AM05 gives Ta₆FeAlGa [P6̄, no. 174] a density of states within about 0.2 eV of the Fermi energy of 0.595 states/eV per atom. TM predicts that Mo₃Ru₃AgAl [Pmm2, no. 25] has a density of states within about 0.2 eV of the Fermi energy of 0.951 states/eV per atom. r2SCAN+rVV10 predicts that Cr2Cu5Ni [I4/mmm] (on the lattice of Cr2Co5Ni) has a density of states within about 0.2 eV of the Fermi energy of 0.414 states/eV per atom, a spin polarisation in the vicinity of the Fermi level of 37.02 % and a maximum atom-resolved spin moment of 3.300 μ_B. HSE06 predicts that ordered Al₀.₇₅Ga₀.₂₅ [Pm3̄m, no. 221] (remark: doubtful) has a density of states within about 0.2 eV of the Fermi energy of 0.339 states/eV per atom. r2SCAN-L predicts that Hf₂Ta₃As₄ [Cm, no. 8] has a density of states within about 0.2 eV of the Fermi energy of 0.443 states/eV per atom. LAK predicts that Cr3Rh4 [I4/mmm] (+3% biaxial strain in the (001) plane, other dimensions held) has a density of states within about 0.2 eV of the Fermi energy of 1.026 states/eV per atom. r2SCAN+SOC gives TiV₂Mn [Fm3̄m, no. 225] (at the lattice parameters of TiV₂Mo) (remark: doubtful: the run may have ended in a false, metastable or unconverged electronic or spin state) a density of states within about 0.2 eV of the Fermi energy of 1.459 states/eV per atom, a maximum atom-resolved spin moment of 0.750 μ_B and a highest atom-resolved orbital moment mL in absolute value of 0.011 μ_B. PBEsol predicts that Mn₆GaSn [P4/mmm, no. 123] (remark: not the ground state; doubtful: the cells may be in different spin or electronic states, so their differences needn't come from the stated change) has a density of states within about 0.2 eV of the Fermi energy of 0.992 states/eV per atom, a spin polarisation in the vicinity of the Fermi level of -9.15 %, a maximum atom-resolved spin moment of 2.428 μ_B, a magnetocrystalline anisotropy energy E_MCA (positive favors an easy axis) of 0.145 meV per atom, a magnetocrystalline anisotropy energy density (positive for an easy axis) of 1.832 MJ/m³ and an orbital contribution to the magnetic moment of the most magnetic element of 0.018 μ_B. vdW-DF3-opt1 predicts that MnP-type MoAs [Pnma] (+0.75% uniaxial strain along [010]) has a density of states within about 0.2 eV of the Fermi energy of 0.598 states/eV per atom. r²SCAN gives SrPdF₅ [Immm, no. 71] (at the lattice parameters of CaPdF₅) a density of states within about 0.2 eV of the Fermi energy of 0.080 states/eV per atom. PBEsol gives MnAu3Mg [P21/m] (on the lattice of MnAu3Al) a density of states within about 0.2 eV of the Fermi energy of 0.372 states/eV per atom, a spin polarisation in the vicinity of the Fermi level of -17.52 % and a maximum atom-resolved spin moment of 3.775 μ_B. SG4 gives Ta₅Pb₂C₃ [R3̄m, no. 166] a density of states within about 0.2 eV of the Fermi energy of 0.470 states/eV per atom. r²SCAN predicts that GdNi2P2 [I4/mmm] has a density of states within about 0.2 eV of the Fermi energy of 0.306 states/eV per atom, a spin polarisation in the vicinity of the Fermi level of 1.23 % and a maximum atom-resolved spin moment of 6.780 μ_B. HSE06 gives RuCo₃Ni₂ [Amm2, no. 38] a density of states within about 0.2 eV of the Fermi energy of 0.368 states/eV per atom, a spin polarisation in the vicinity of the Fermi level of -16.92 % and a maximum atom-resolved spin moment of 2.172 μ_B. PBEsol gives PtIrGeSi [Pm] (-1.5% biaxial strain in the (010) plane) a density of states within about 0.2 eV of the Fermi energy of 0.156 states/eV per atom, a ΔE vs. the undeformed cell of 7.208 meV per atom and a ⟨σ∥⟩ (tension positive) of -5.124 GPa. TASK gives PbFe₂Cl₆ [P3̄1m, no. 162] a density of states within about 0.2 eV of the Fermi energy of 1.063 states/eV per atom, a spin polarisation in the vicinity of the Fermi level of -100 % and a maximum atom-resolved spin moment of 3.699 μ_B. MS-B86bl gives Au₂AsSe [R3̄m, no. 166] (at the lattice parameters of Au₂SbSe) a density of states within about 0.2 eV of the Fermi energy of 0.513 states/eV per atom and an average Fermi velocity of 7.573 10⁵ m/s. r²SCAN predicts that La4In2O [I4/mmm] has a density of states within about 0.2 eV of the Fermi energy of 0.592 states/eV per atom. PBEsol gives LaPd [P6₃/mmc, no. 194] a density of states within about 0.2 eV of the Fermi energy of 0.688 states/eV per atom and an average Fermi velocity of 4.499 10⁵ m/s. BEEF-vdW predicts that Ti₃Si [Cmcm, no. 63] has a density of states within about 0.2 eV of the Fermi energy of 0.759 states/eV per atom. PBEsol gives In₂CO [R3̄m, no. 166] (under biaxial strain of +1.6% in the (0001) plane) a density of states within about 0.2 eV of the Fermi energy of 0.125 states/eV per atom, a ΔE vs. the undeformed cell of 5.564 meV per atom and a ⟨σ∥⟩ (tension positive) of 3.894 GPa. BLYP predicts that HfV3Al2C2 [P3m1] has a density of states within about 0.2 eV of the Fermi energy of 0.528 states/eV per atom. vdW-DF-cx predicts that RuNi2Cu2Al5 [P4mm] has a density of states within about 0.2 eV of the Fermi energy of 0.279 states/eV per atom. LDA predicts that TaNbPd [P4/nmm, no. 129] (under biaxial strain of -4.5% in the (001) plane) has a density of states within about 0.2 eV of the Fermi energy of 0.725 states/eV per atom. r²SCAN gives Al₃GeN [Pm3̄m, no. 221] (external pressure of 12 GPa) a density of states within about 0.2 eV of the Fermi energy of 0.273 states/eV per atom. LDA (VWN) gives Fe5Co3PtNi [P4mm] a density of states within about 0.2 eV of the Fermi energy of 0.950 states/eV per atom, a spin polarisation in the vicinity of the Fermi level of -57.49 % and a maximum atom-resolved spin moment of 2.659 μ_B. r²SCAN predicts that V₂Pt₆B [Fm3̄m, no. 225] (remark: doubtful) has a density of states within about 0.2 eV of the Fermi energy of 0.871 states/eV per atom. HSE06 gives La₂PdP₂ [P6₃/mmc, no. 194] (external pressure of 1.5 GPa) a density of states within about 0.2 eV of the Fermi energy of 0.156 states/eV per atom. MN12-L gives WAu₅ [P6̄2m, no. 189] a density of states within about 0.2 eV of the Fermi energy of 0.580 states/eV per atom. LDA gives MnRhPdGa [F4̄3m, no. 216] a density of states within about 0.2 eV of the Fermi energy of 0.567 states/eV per atom, an average Fermi velocity of 4.080 10⁵ m/s, a spin polarisation in the vicinity of the Fermi level of -32.44 % and a maximum atom-resolved spin moment of 3.516 μ_B. rVV10 gives Mn₂Ir₄InAl [P4/mmm, no. 123] a density of states within about 0.2 eV of the Fermi energy of 0.600 states/eV per atom, a spin polarisation in the vicinity of the Fermi level of 90.05 %, a Hill shear modulus of 73.16 GPa, a VRH Young's modulus of 195.9 GPa, a single-crystal elastic constant C11 of 330.0 GPa and a single-crystal elastic constant C12 of 92.81 GPa. PBEsol gives NiGe₃S₄ [Pmmm, no. 47] a density of states within about 0.2 eV of the Fermi energy of 0.489 states/eV per atom, a spin polarisation in the vicinity of the Fermi level of -1.22 % and a maximum atom-resolved spin moment of 0.081 μ_B.